[RPBE//rev-vdW-DF2] step from cyclo[C(CH2O)CHCHCHCH]* and O* (initial state) to cyclo[C(CHO)CHCHCHCH]* and OH* (final state) on the Ir(100) facet: reaction barrier referenced to the separately adsorbed reactants = 1.23 eV
[optB88-vdW//rev-vdW-DF2] reaction ZrCp2Cl2* + AlI3* → ZrCp2Cl* + AlClI3* on Al-terminated D023-ZrAl3(110) (remark: the same calculation in rev-vdW-DF2 missed its lab check; a lower minimum lies just before the saddle; only an estimate, as no saddle converged; further bonds break past the saddle; the top lies below the separated reactants or products): reaction barrier referenced to the separately adsorbed reactants = 0.45 eV